Computed values

According to AM05, Bi_Zr in cubic MgZrF₆ (on 1 of 4 sublattice sites) has a net spin moment of the cell of 1 μB and a largest spin moment on one atom of 0.254 μB.